{"compound": "Rh3F4", "space_group": "R3, rhombohedral", "method": "DFT (r2SCAN)", "remark": "the magnetic order is undecided", "net magnetic moment μ [μB/atom]": 0.11}
{"compound": "CrGeMoO6", "space_group": "P-42_1m, tetragonal", "method": "r²SCAN+U", "net magnetic moment μ [μB/atom]": 0.00}
{"compound": "ScNi4Be8", "space_group": "I4/mmm, tetragonal", "method": "DFT (r2SCAN)", "ρ_calc [g/cc]": 4.71, "E_hull (compound itself excluded from the hull) [meV atom⁻¹]": 37, "atomisation energy per atom [eV atom⁻¹]": 4.42, "total density of states (TDOS) at E_F [per eV per atom]": 0.40}
{"compound": "NaCa2Ni2O6", "space_group": "C2/c, monoclinic", "method": "r²SCAN+U", "B_0 [GPa]": 124}
{"compound": "LaNdMn2As2Te2", "space_group": "P3m1, trigonal", "method": "r²SCAN+rVV10", "remark": "4f moments left out", "site magnetic moment (max.) [μ_B]": 4.08, "μ_0M_s [T]": 0.00, "lowest energy among non-FM spin configurations, referenced to FM [meV per magnetic atom]": -256}
{"compound": "BaCr2Te4", "space_group": "Pnma, orthorhombic", "method": "r²SCAN+rVV10", "ρ_calc [g/cc]": 6.29, "E_hull (compound itself excluded from the hull) [meV atom⁻¹]": 22, "atomisation energy per atom [eV atom⁻¹]": 3.73}
{"compound": "VCo3Be2", "space_group": "P-3m1, trigonal", "method": "DFT (r2SCAN)", "B_0 [GPa]": 230}
{"compound": "Li2NiMn2AlO8", "space_group": "P2_1, monoclinic", "method": "r²SCAN+U", "site magnetic moment (max.) [μ_B]": 2.62, "μ_0M_s [T]": 0.00, "lowest energy among non-FM spin configurations, referenced to FM [meV per magnetic atom]": -13}
{"compound": "MgAl2TeSe3", "space_group": "P1, triclinic", "method": "hybrid DFT (HSE06)", "calculated band gap E_g [eV]": 3.16}
{"compound": "Bi2SiTe5", "space_group": "R-3m, rhombohedral", "method": "r²SCAN+rVV10", "net magnetic moment μ [μB/atom]": 0.00}
{"compound": "CoBTe3", "space_group": "P-3", "method": "r²SCAN+rVV10", "enthalpy of formation [eV atom⁻¹]": 0.03}
{"compound": "Cr3SnC", "space_group": "Pm-3m", "method": "DFT (r2SCAN)", "site magnetic moment (max.) [μ_B]": 2.46, "μ_0M_s [T]": 0.00, "magnitude of the spin polarisation P at the Fermi energy [%]": 0.00, "lowest energy among non-FM spin configurations, referenced to FM [meV per magnetic atom]": -29.8}
{"compound": "ordered MnSe0.5S0.5", "space_group": "Pmma, orthorhombic", "method": "hybrid DFT (HSE06)", "calculated band gap E_g [eV]": 2.77}
{"compound": "LiFe5O4F8", "space_group": "Cmmm, orthorhombic", "method": "r²SCAN+U", "B_0 [GPa]": 131}
{"compound": "K2Pt3TiCl12", "space_group": "P-1, triclinic", "system": "start: HSE06", "method": "G0W0 from HSE06", "minimum direct energy gap E_g from HSE06-based G₀W₀ [eV]": 4.03, "G0W0 offset of the lowest direct gap above the band gap (HSE06 starting point) [eV]": 0.10}
{"compound": "PrZn3WN5", "space_group": "P2_1/c, monoclinic", "method": "DFT (r2SCAN)", "ρ_calc [g/cc]": 7.18, "E_hull (compound itself excluded from the hull) [meV atom⁻¹]": 59}